First-principles data

yttrium platinum borocarbide (YPt₂B₂C) (space group I4/mmm) | PET-OMat-S (machine-learned potential) | volume 13.0 Å³/atom